Computed values

When trigonal TiSiC2 (P3m1, no. 156) (at 12 GPa) is calculated with LDA, the conduction-band effective mass is 0.87 m0.
When trigonal Mn-Fe-Co compound MnFe2Co (P3m1, no. 156) is calculated with GGA-PBE (remark: doubtful: it includes the strain energy of another functional's geometry), the formation enthalpy is 0.13 eV atom⁻¹.
When rhombohedral Sb3AsSe3 (R3m, no. 160) (-1.2% uniaxial strain along [1-100]) is calculated with r2SCAN+rVV10, the mean atomic volume is 31.1 A^3/atom.
We ran GGA-PBEsol on a sheet of Ge2SSe (-2% biaxial strain in its plane) and found that its avg. NN distance rNN is 2.445 Å, its height difference Δz between the highest and lowest atoms is 2.511 Å and its shortest center-to-vertex distance in the Ge coordination polyhedron is 2.369 Å.
We ran GGA-PBE on tetragonal lanthanum cobalt iron oxide (La2CoFeO6) (P4/mmm, no. 123) and found that its unit-cell parameter a is 3.872 Å, its lattice parameter c is 7.641 Å, its ρ_calc is 7.081 g cm⁻³ and its avg. NN distance rNN is 2.073 Å.
When trigonal Pb3GeSn2 (P3m1, no. 156) is calculated with PET-MAD-S 1.6 (machine-learned potential), the lowest zone-center optical phonon frequency (negative if imaginary) is 22.33 cm^-1.
When tetragonal tungsten molybdenum silicide (WMoSi4) (P4/mmm, no. 123) (+2% uniaxial strain along [110]) is calculated with GGA-PBEsol, the mean atomic volume is 13.5 A^3/atom.
We ran PET-OMat-S (machine-learned potential) on nickeline (nickel arsenide) (+1% biaxial strain in the (10-10) plane) and found that its elastic strain energy is 1.447 meV atom⁻¹ and its mean in-plane normal stress in the tension-positive convention is 1.606 GPa.
We ran GGA-PBE on tetragonal Mn-Fe-Pd-Ni compound MnFePd3Ni3 (P-4m2, no. 115) and found that its unit-cell parameter a is 3.732 Å, its lattice parameter c is 7.546 Å, its ρ_calc is 9.578 g cm⁻³, its avg. NN distance rNN is 2.624 Å, its shortest center-to-vertex distance in the Ni coordination polyhedron is 2.615 Å and its first-shell Ni bond distance (max.) is 2.678 Å.
When monoclinic V2Hf2Si3Ge (Pm, no. 6) (+0.8% biaxial strain in the (001) plane) is calculated with r²SCAN, the first-shell V bond distance (max.) is 2.897 Å and the ε⊥ (normal to the (001) plane) is -0.796 %.
When monoclinic NbHfNO3 (P2_1, no. 4) is calculated with MACE-MPA-0 (machine-learned potential), the formation enthalpy is -2.68 eV atom⁻¹.
We ran r²SCAN on trigonal GeSiO4 (P321, no. 150) (-2.4% biaxial strain in the (0001) plane) and found that its conduction-band effective mass is 0.56 m0.
We ran HSE06@PBE on orthorhombic strontium gallium aluminum telluride (SrGaAlTe4) (I222, no. 23) (remark: doubtful) and found that its calculated minimum direct band gap is 1.594 eV.
We ran r²SCAN on orthorhombic magnesium zinc oxide (MgZnO2) (Pmmn, no. 59) (+1.2% uniaxial strain along [001]) and found that its unit-cell parameter a is 2.996 Å, its b is 4.213 Å, its lattice parameter c is 12.13 Å, its ρ_calc is 5.277 g cm⁻³, its avg. NN distance rNN is 2.105 Å and its shortest center-to-vertex distance in the O coordination polyhedron is 2.101 Å.
When a sheet of B2PN (+3% biaxial strain in its plane) is calculated with GFN1-xTB (tight binding), the lowest zone-center optical phonon frequency (negative if imaginary) is -94.74 cm^-1.
We ran GGA-PBE on monoclinic Ga8P3As2Sb3 (Pm, no. 6) (-1.2% biaxial strain in the (100) plane) and found that its unit-cell parameter a is 7.164 Å, its b is 8.153 Å, its lattice parameter c is 7.062 Å, its ρ_calc is 4.966 g cm⁻³, its avg. NN distance rNN is 2.452 Å and its shortest center-to-vertex distance in the Sb coordination polyhedron is 2.587 Å.
We ran GGA-PBE on a sheet of hafnium oxide (HfO2) (remark: without LO-TO splitting) and found that its highest optical phonon frequency at Γ is 545 cm^-1.
When monoclinic hafnium titanium oxide (HfTi3O8) (P2, no. 3) (+1% biaxial strain in the (001) plane) is calculated with GGA-PBE, the directional harmonic mean hole mass ⟨1/mh*⟩⁻¹ is 2.021 m0.
When a sheet of bismuth telluroiodide (BiTeI) is calculated with GGA-PBEsol, the unit-cell parameter a is 4.326 Å, the avg. NN distance rNN is 3.095 Å and the height difference Δz between the highest and lowest atoms is 3.762 Å.
We ran MACE-MPA-0 (machine-learned potential) on KYSn2O6 (Amm2) (at 5 GPa) and found that its mean atomic volume is 13.2 A^3/atom.
We ran MACE-MPA-0 (machine-learned potential) on HfZrCoP (P21/m) and found that its lowest zone-center optical phonon frequency (negative if imaginary) is 87.24 cm^-1.
We ran LDA (VWN) on a sheet of In2TeSe (+2% uniaxial strain in its plane, at right angles to a shortest lattice vector) and found that its calculated minimum direct band gap is 0.962 eV.
When tetragonal calcium indium telluride (CaIn2Te4) (I-4, no. 82) is calculated with SevenNet-l3i5+D3(BJ) (machine-learned potential), the mean atomic volume is 34.3 A^3/atom.
When tetragonal Fe-Co-Ni compound Fe7CoNi6 (P4/mmm, no. 123) (+2.4% uniaxial strain along [001], other dimensions held) is calculated with GGA-PBEsol, the density of states within about 0.4 eV of the Fermi energy is 0.949 states/eV per atom, the spin polarization around the Fermi energy is -25.24 %, the largest atomic spin magnetic moment is 2.535 Bohr magnetons, the elastic strain energy is 5.583 meV atom⁻¹ and the applied uniaxial stress (σ > 0 for tension) is 6.955 GPa.